First-principles data

* amorphous Al2O3 surface with an F coverage of 7.2 nm⁻², reaction Al* + F* + HNMe2(g) → Al(NMe2)* + HF(g) at a top Al atom (originally bonded to 2 O and 2 F), cell area 1.11 nm²: HSE06-D3(BJ)//r2SCAN+rVV10 (remark: not checked against measurements; one patch of a glass that a learned potential made; the surface is metastable, as it has a lower form) ΔE_uptake of the ligand 0.87 eV
* NiCl2 surface with (10-14) orientation, reaction Ni* + Cl* + Hacac(g) → Ni(acac)* + HCl(g) at a top Ni atom (originally bonded to 5 Cl), cell area 1.44 nm²: rev-vdW-DF2//r2SCAN+rVV10 (remark: not checked against measurements) ΔE_uptake of the ligand 0.31 eV
* fivefold site of GaF3(01-12), reaction Ga* + F* + HNMe2(g) → Ga(NMe2)* + HF(g) at a top Ga atom (originally bonded to 5 F), cell area 2.01 nm²: HSE06-D3(BJ)//r2SCAN+rVV10 (remark: not checked against measurements; a state may be metastable; a structure isn't fully relaxed; its electronic state is in doubt) ΔE_uptake of the ligand 1.54 eV
* chlorinated m-HfO2(-111), Cl areal density 9.2 × 10¹⁴ cm⁻², reaction Hf* + Cl* + HNMe2(g) → Hf(NMe2)* + HCl(g) at a top Hf atom (originally bonded to 4 O and 3 Cl), cell area 1.31 nm²: ωB97M-V//r2SCAN+rVV10 (remark: not checked against measurements; includes the strain of a crowded layer; may include a rearrangement of the surface) ΔE_uptake of the ligand 0.57 eV
* fluorinated m-ZrO2(-111) with 18.0 F/nm², reaction Zr* + F* + H(Me2amd)(g) → Zr(Me2amd)* + HF(g) (Me2amd = N,N'-dimethylacetamidinate) at a top Zr atom (originally bonded to already come out onto the surface, 6.4 Å from its site, and has 6 F), with surface reconstruction, 1.33 nm² surface cell: rev-vdW-DF2//r2SCAN+rVV10 (remark: not checked against measurements; includes a rearrangement of the surface; the surface has many rebuilt forms, and lower ones may exist; the surface is metastable, as it has a lower form) ΔE_uptake of the ligand -0.04 eV
* HfF4 in the amorphous phase, reaction Hf(CO)* + CO(g) → Hf(CO)2* at a top Hf atom (originally bonded to 6 F), cell area 1.39 nm²: r2SCAN+rVV10 (remark: not checked against measurements; a state may be metastable; one site of one small amorphous model) ΔE_uptake of the ligand -0.14 eV
* bare monoclinic HfO2(-111), reaction Hf(tfac)3* + Htfac(g) → Hf(tfac)4* + H* (on O) (tfac = trifluoroacetylacetonate) at a top Hf atom (originally bonded to 6 O), 1.31 nm² cell: r2SCAN+rVV10 (remark: not checked against measurements; a state may be metastable; crowded by its periodic images) ΔE_uptake of the ligand -1.77 eV
* fluorinated (110)-oriented rutile SnO2 with a surface fluorine concentration of 9.3 atoms nm⁻², reaction Sn(acac)* + F* + Sn(acac)2(g) → Sn(acac)2* + SnF(acac)(g) at a top Sn atom (originally bonded to 5 O and 1 F), cell area 1.29 nm²: r2SCAN+rVV10 (remark: not checked against measurements; a state may be metastable; sensitive to the slab's thickness) ΔE_uptake of the ligand 0.75 eV
* MnCl2 surface with (10-14) orientation, reaction Mn(acac)* + Cl* + Hacac(g) → Mn(acac)2* + HCl(g) at a top Mn atom (originally bonded to 5 Cl), cell area 1.58 nm²: ωB97M-V//r2SCAN+rVV10 (remark: not checked against measurements) ΔE_uptake of the ligand 0.00 eV
* NiF2 surface with (110) orientation, reaction Ni(CH3)* + F* + Al(CH3)3(g) → Ni(CH3)2* + AlF(CH3)2(g) at a top Ni atom (originally bonded to 5 F), cell area 1.20 nm²: ωB97M-V//r2SCAN+rVV10 (remark: not checked against measurements; includes a rearrangement of the surface) ΔE_uptake of the ligand 1.10 eV
* HfF4(100), reaction HfI2* + F* + HI(g) → HfI3* + HF(g) at a top Hf atom (originally bonded to 6 F), 1.52 nm² cell: rev-vdW-DF2//r2SCAN+rVV10 (remark: not checked against measurements; a state may be metastable) ΔE_uptake of the ligand 0.99 eV
* AlN(0001), with three F for every four top Al atoms, reaction AlCl* + F* + SiCl4(g) → AlCl2* + SiFCl3(g) at a top Al atom (originally bonded to 3 N and 3 F), cell area 1.33 nm²: ωB97M-V//r2SCAN+rVV10 (remark: not checked against measurements; the polar slab has an unscreened field) ΔE_uptake of the ligand -0.58 eV
* fivefold site of ScF3(100), reaction ScI2* + F* + SiI4(g) → ScI3* + SiFI3(g) at a top Sc atom (originally bonded to 5 F), cell area 1.62 nm²: rev-vdW-DF2//r2SCAN+rVV10 (remark: not checked against measurements; a state may be metastable) ΔE_uptake of the ligand 0.78 eV
* bare (10-10) face of hexagonal wurtzite ZnO, reaction Zn(CH3COO)* + CH3COOH(g) → Zn(CH3COO)2* + H* (on O) at a top Zn atom (originally bonded to 3 O), cell area 1.34 nm²: r2SCAN+rVV10 (remark: not checked against measurements; a state may be metastable) ΔE_uptake of the ligand -1.75 eV
* α-cristobalite SiO2(101) with an F coverage of 4.9 nm⁻², reaction Si* + F* + Hdmae(g) → Si(dmae)* + HF(g) (dmae = 2-dimethylaminoethoxide) at a top Si atom (originally bonded to 3 O and 1 F), cell area 1.63 nm²: rev-vdW-DF2//r2SCAN+rVV10 (remark: not checked against measurements) ΔE_uptake of the ligand -0.03 eV
* CuCl2(001), reaction Cu* + Cl* + HI(g) → CuI* + HCl(g) at a top Cu atom (originally bonded to 4 Cl), 1.67 nm² cell: HSE06-D3(BJ)//r2SCAN+rVV10 (remark: not checked against measurements; a lower magnetic state may exist; its electronic state is in doubt) ΔE_uptake of the ligand -0.30 eV
* clean β-Ga2O3(010) surface, reaction GaCl3* + NH3(g) → GaCl3(NH3)* at a top Ga atom (originally bonded to 3 O), cell area 1.37 nm²: ωB97M-V//r2SCAN+rVV10 (remark: not checked against measurements; a state may be metastable; the surface is metastable, as it has a lower form) ΔE_uptake of the ligand -0.79 eV
* Cu(111) with an adatom, reaction CuCl* + NH3(g) → CuCl(NH3)* at the added Cu atom (originally bonded to 3 Cu), 1.37 nm² cell: RPBE//r2SCAN+rVV10 (remark: not checked against measurements; a state may be metastable) ΔE_uptake of the ligand -0.73 eV
* α-AlF3(01-12) at its fivefold site, reaction Al* + TMEDA(g) → Al(TMEDA)* (TMEDA = tetramethylethylenediamine) at a top Al atom (originally bonded to 5 F), 1.92 nm² cell: r2SCAN+rVV10 (remark: not checked against measurements) ΔE_uptake of the ligand -2.87 eV
* CoCl2 surface with (10-14) orientation, reaction Co* + en(g) → Co(en)* (en = ethylenediamine) at a top Co atom (originally bonded to 5 Cl), cell area 1.49 nm²: HSE06-D3(BJ)//r2SCAN+rVV10 (remark: not checked against measurements) ΔE_uptake of the ligand -1.83 eV
* AlOF in the amorphous phase, reaction Al* + F* + SiI4(g) → AlI* + SiFI3(g) at a top Al atom (originally bonded to 4 F and 2 O), with surface reconstruction, 1.39 nm² surface cell: RPBE//r2SCAN+rVV10 (remark: not checked against measurements; one site of one small amorphous model) ΔE_uptake of the ligand 0.16 eV
* CuCl surface with (110) orientation, reaction Cu* + Cl* + NH3(g) → Cu(NH2)* + HCl(g) at a top Cu atom (originally bonded to 3 Cl), cell area 1.60 nm²: rev-vdW-DF2//r2SCAN+rVV10 (remark: not checked against measurements; the whole slab distorted, so it may not be the real surface) ΔE_uptake of the ligand 0.69 eV
* ZnF2(110) with an extra ZnF2 formula unit, reaction ZnCl* + F* + HCl(g) → ZnCl2* + HF(g) at the added Zn atom (originally bonded to 5 F), cell area 1.65 nm²: HSE06-D3(BJ)//r2SCAN+rVV10 (remark: not checked against measurements) ΔE_uptake of the ligand -0.45 eV
* β-ZrF4 (100) facet, reaction Zr* + F* + Al(CH3)3(g) → Zr(CH3)* + AlF(CH3)2(g) at a top Zr atom (originally bonded to 6 F), cell area 1.54 nm²: ωB97M-V//r2SCAN+rVV10 (remark: not checked against measurements) ΔE_uptake of the ligand 0.24 eV
* CdF2 surface with (111) orientation, reaction Cd(CH3)* + F* + Al(CH3)3(g) → Cd(CH3)2* + AlF(CH3)2(g) at a top Cd atom (originally bonded to 7 F), cell area 1.50 nm²: HSE06-D3(BJ)//r2SCAN+rVV10 (remark: not checked against measurements; a state may be metastable) ΔE_uptake of the ligand 0.63 eV
* clean (111) surface of bixbyite Sc2O3, reaction Sc* + Hhfac(g) → Sc(hfac)* + H* (on O) at a top Sc atom (originally bonded to 5 O), cell area 1.67 nm²: rev-vdW-DF2//r2SCAN+rVV10 (remark: not checked against measurements; a state may be metastable) ΔE_uptake of the ligand -2.31 eV
* MgF2 surface with (110) orientation, reaction MgH* + F* + H2(g) → MgH2* + HF(g) at a top Mg atom (originally bonded to 5 F), cell area 1.58 nm²: rev-vdW-DF2//r2SCAN+rVV10 (remark: not checked against measurements; a state may be metastable) ΔE_uptake of the ligand 2.48 eV
* α-phase PdCl2(110), reaction Pd(CO)* + CO(g) → Pd(CO)2* at a top Pd atom (originally bonded to 4 Cl), cell area 1.55 nm²: r2SCAN+rVV10 (remark: not checked against measurements; a state may be metastable) ΔE_uptake of the ligand -0.67 eV
* LaF3 surface with (0001) orientation, reaction La* + NMe3(g) → La(NMe3)* at a top La atom (originally bonded to 9 F), cell area 1.33 nm²: rev-vdW-DF2//r2SCAN+rVV10 (remark: not checked against measurements) ΔE_uptake of the ligand -0.85 eV
* fluorinated bixbyite In2O3(111), with 3.4 F per nm², reaction In(NMe2)2* + F* + Ga(NMe2)3(g) → In(NMe2)3* + GaF(NMe2)2(g) at a top In atom (originally bonded to 3 O and 3 F), 1.78 nm² cell: ωB97M-V//r2SCAN+rVV10 (remark: not checked against measurements; a state may be metastable) ΔE_uptake of the ligand 0.70 eV
* LaCl3(10-10), reaction La(hfac)* + Cl* + Hhfac(g) → La(hfac)2* + HCl(g) at a top La atom (originally bonded to 8 Cl), 1.96 nm² cell: RPBE//r2SCAN+rVV10 (remark: not checked against measurements) ΔE_uptake of the ligand 0.95 eV
* bare CuO(111), reaction Cu* + Hhfac(g) → Cu(hfac)* + H* (on O) at a top Cu atom (originally bonded to 3 O), 1.39 nm² cell: RPBE//r2SCAN+rVV10 (remark: not checked against measurements; its electronic state is in doubt; r2SCAN+rVV10 distorts this crystal's cell) ΔE_uptake of the ligand -0.08 eV